Simulation summary

According to r²SCAN, substitutional Nb on the W site (NbW) (site 1 of 3) in ordered W₀.₇₅Mo₀.₂₅O₃ [P4] (1-in-6 replacement) has an energy of substitution of 0.4 eV.
According to PET-OMat-S+D3(BJ) (machine-learned potential), a neutral As interstitial (Asᵢ) in cubic BAs (54-atom supercell, As-rich conditions) has an E_f of 8.5 eV.
At the GGA-PBEsol level, a neutral N-site vacancy (VN) (site 6 of 6) in GaAl₃B₂N₆ [Cm] (calculated in a cell of 36 atoms) shows a maximum displacement of a host atom from its unrelaxed position of 0.268 Å.
According to r²SCAN, a neutral B interstitial in LaAu [Cmcm] (under -0.5% of biaxial strain in the (001) plane, 24-atom cell) has a DOS within ~0.4 eV of E_F of 0.752 states/eV per atom.
According to PW91, WCu(1 1 0) surface [P4/mmm] (14.9 Å thin film) (remark: doubtful: it includes the strain energy of another functional's geometry) has a surface energy γ of 2.5 J/m2.
According to GGA-PBEsol, CuYOS(11-20) surface [R3m] (7.6 Å thin film) has a mean distance to the closest neighbouring atom of 2.138 Å, a slab thickness between the outermost nuclei of 6.594 Å and a closest atom–atom distance of 2.031 Å.
According to r²SCAN, a neutral Ge-site vacancy (VGe) (site 6 of 7) in ordered Ge₀.₈₇₅Sn₀.₁₂₅ [Pmn2₁] (calculated in a cell of 32 atoms) has an average outward displacement of the defect's nearest neighbors of -0.194 Å and a maximum displacement of a host atom from its unrelaxed position of 0.463 Å.
According to PET-OMat-S (machine-learned potential), a neutral Al-on-Co antisite defect (AlCo) in LaCoAl₄ [Pmma] (24-atom cell, μ_i = μ_i(pure element)) has an E_f of 2.3 eV.
According to r²SCAN, MgZnGe₄O₁₀ [Amm2] (remark: doubtful) has a reciprocal of the direction-averaged inverse hole effective mass of 1.694 m₀.
At the GGA-PBE level, a neutral P-site vacancy (VP) (site 4 of 6) in Al₁₂P₉Sb₂As [Cm] (calculated in a cell of 24 atoms) (remark: doubtful) shows a total spin magnetic moment of the cell of 0.111 μ_B and a largest on-site spin moment of 0.013 μ_B.
According to GGA-PBE, the (010) surface of TiSi [Cmmm] (10.5 Å film) has a workfunction of 3.6 eV.
According to r²SCAN, CoFe(11-20) surface [P-6m2] (6.2 Å thin film) (remark: doubtful) has a spin polarization near the Fermi level of -54.92 %.